formula	symmetry	system	functional	remark	result
orthorhombic magnesium hydroxyfluoride	Pnma, no. 62	-	DFT (r2SCAN)	-	formation enthalpy -2.6 eV per atom
CdZn3Se4	Amm2	-	r2SCAN and r2SCAN+rVV10	signs depend on the cell's orientation	Pockels tensor component r$_{42}$ (electronic part) -2.37 pm/V; Pockels tensor component r$_{23}$ (electronic part) -2.37 pm/V; Pockels tensor component r$_{51}$ (electronic part) 2.15 pm/V; Pockels tensor component r$_{13}$ (electronic part) 2.16 pm/V; Pockels tensor component r$_{33}$ (electronic part) -0.20 pm/V
cubic Ba$_2$O$_6$SrTe	Fm$\bar{3}$m, no. 225	-	DFT (r2SCAN)	has imaginary modes; without LO-TO splitting	maximum zone-center phonon frequency (no LO-TO splitting) 752 cm^-1
orthorhombic Ba$_2$NO$_3$P	Pnma, no. 62	-	DFT (r2SCAN)	-	average on-site force constant of Ba 98 N/m; average on-site force constant of P 866 N/m; average on-site force constant of O 259 N/m; average on-site force constant of N 309 N/m
Sr2SnO4	Pbam	-	DFT (r2SCAN)	-	ν of the strongest IR band 281 cm^-1; intensity of the strongest infrared line 1498 km/mol; total infrared absorption intensity 4253 km/mol; highest polar LO phonon frequency 633 cm^-1
monoclinic CaMgO$_6$Te$_2$	C2/c, no. 15	-	DFT (r2SCAN)	-	rms vibrational amplitude of Te in the a direction at 298 K 0.100 Å; u$_{rms}$(Te) along b at 298 K 0.135 Å; u$_{rms}$,∥c(Te, 298 K) 0.113 Å; rms vibrational amplitude of O in the a direction at 298 K 0.149 Å; u$_{rms}$(O) along b at 298 K 0.135 Å; u$_{rms}$,∥c(O, 298 K) 0.130 Å
tetragonal LaOPZn	P4/nmm, no. 129	absolute temperature 600 K	DFT (r2SCAN)	-	median phonon group velocity (heat-carrying modes, κ$_{max}$ direction) 2.0 km s⁻¹; median lifetime of phonons carrying heat along the best-conducting direction 5.1 ps
hexagonal gallium sesquisulfide	-	holes	r2SCAN + spin-orbit coupling	-	thermoelectric power at 900 K and a carrier density of 1e+18 cm⁻³ 736 μV/K; thermoelectric power at 900 K and a carrier density of 1e+19 cm⁻³ 538 μV/K; thermoelectric power at 900 K and a carrier density of 1e+20 cm⁻³ 339 μV/K; thermoelectric power at 900 K and a carrier density of 1e+21 cm⁻³ 141 μV/K